{"compound": "CuV3O8", "space_group": "P-1", "system": "(001) surface, ending in Cu over O, from the bulk band edges", "method": "HSE06", "CBM depth below vacuum [eV]": 5.2}
{"compound": "double perovskite ScSr₂SbO₆(010) surface", "space_group": "P2₁/c", "system": "terminated by 2 O, with Sr₂ScSbO₂ beneath, from the bulk band edges", "method": "HSE06", "CBM depth below vacuum [eV]": 1.9}
{"compound": "monoclinic Al₂La₄O₉", "space_group": "P2₁/c", "system": "Mg incorporated on the La sublattice, Wyckoff position 4e (0.47, 0.58, 0.19), at the chemical potential limit most favorable to the defect", "method": "r2SCAN with HSE06 band edges", "defect formation energy at mid-gap [eV]": 1.47}
{"compound": "HfMoO4", "space_group": "C2/m", "system": "(110) surface, ending in O over Mo, from the bulk band edges", "method": "r2SCAN+U", "IP [eV]": 6.2}
{"compound": "orthorhombic Au₂O₇Se₂", "space_group": "Pba2", "system": "C incorporated on the O sublattice, lattice site 2a (0 0 0.69), host decomposition products as atomic reservoirs", "method": "r2SCAN+rVV10 with HSE06 band edges", "remark": "further charges may be stable", "defect formation energy at mid-gap [eV]": 4.26}
{"compound": "orthorhombic Zn₂BaO₃", "space_group": "Immm", "system": "interstitial O, at the chemical potential limit most favorable to the defect", "method": "r2SCAN with HSE06 band edges", "remark": "further charges may be stable", "defect formation energy at mid-gap [eV]": 2.39}
{"compound": "wurtzite aluminum nitride", "system": "interstitial Sn (Snᵢ) diffusion, neutral charge state", "method": "HSE06", "remark": "r2SCAN's barrier changed by +0.33 eV from the smaller supercell to the larger, so it may not be converged in the cell's size; r2SCAN's value in the smaller cell, where this and the later corrections are taken, differs from the larger cell's by 0.35 eV; this method missed its lab check", "ΔEm for migration in the (0 0 1) plane [eV]": 1.29}
{"compound": "rhombohedral BeK₄P₂", "space_group": "R3̄m", "system": "Ni incorporated on the Be sublattice", "method": "r2SCAN+rVV10 with HSE06 band edges", "remark": "further charges may be stable", "number of unpaired electrons in the 0 charge state": 2, "number of unpaired electrons in the -1 charge state": 1}
{"compound": "NaIO2F2", "space_group": "Cmcm", "system": "(110) surface, ending in F over I, 2 O and F, from the bulk band edges", "method": "HSE06", "IP [eV]": 8.8}
{"compound": "tetragonal yttrium disilicide", "system": "isolated Sr impurity", "method": "r²SCAN", "remark": "it replaces Y", "dissolution energy at saturation [eV]": 0.11, "ΔV [Å³ per solute atom]": 8.1}
{"compound": "orthorhombic ZnCu₂GeTe₂S₂(001) surface", "space_group": "Fmm2", "system": "terminated by a half layer of Cu, with 2 S beneath and, on the other side, terminated by a half layer of Cu, with 2 Te beneath", "method": "r²SCAN", "mean surface energy γ [J m⁻²]": 0.44, "average tensile surface stress (τ11 + τ22)/2 [N/m]": -0.5}
{"compound": "tetragonal InMgLa₁₄", "space_group": "P4/mmm", "method": "r²SCAN", "volume per atom [Å³ per atom]": 36}